compound, symmetry, system, theory, remark, calculated electronic band gap [eV], experiment
Sb2AsS2, "C2/m, monoclinic", +3% biaxial strain in the (100) plane, r²SCAN+D3(BJ), -, 0.63, -
SrGa6, P4/mmm, -, HSE06, -, 0.00, -
Al2ZrN, "Cmmm, orthorhombic", on the lattice of ZrTi2N, HSE06, -, 0.00, -
Sc3As2Te, "P-3m1, trigonal", -, LDA, -, 0.00, -
MgLi2SiS4, I-42m, on the lattice of MgLi2SiSe4, HSEsol, -, 3.58, -
Ga2ZnPo4, "C2, monoclinic", -, SOGGA, doubtful: the gap is so narrow that the bands may be crossed or inverted, 0.03, -
Zr2Si, I4/mcm, "+1.5% uniaxial strain along [001], other dimensions held", PBEsol, -, 0.00, "unstrained Zr2Si (tetragonal, I4/mcm): band gap = 0 eV (metallic, no gap)"
triple perovskite barium cobalt tantalate, -, -, PBEsol+DMFT, -, 2.48, -
Zn2BaO3, "Immm, orthorhombic", -, DD-RSH-CAM, -, 4.31, -
Au3Cu5Co2Fe2, "Cm, monoclinic", "-1.5% biaxial strain in the (001) plane, other dimensions held", PBEsol, -, 0.00, -
Fe7Zr4Ge6, "Im-3m, cubic", +1.5% biaxial strain in the (001) plane, PBEsol+DMFT, -, 0.00, -
TiZr2Te6, "C2/m, monoclinic", -, HSE06+D3(BJ), -, 0.00, -
ZrAl2BaO6, "P2_1/c, monoclinic", at 5 GPa, r²SCAN, -, 4.60, -
MgCa4Te5, "R-3m, rhombohedral", at 6 GPa, r²SCAN, -, 1.63, -
RuLaSi2, "Cmcm, orthorhombic", -, HISS, -, 0.00, -
CoNb8, "Fmmm, orthorhombic", at 4 GPa, r²SCAN+rVV10, -, 0.00, -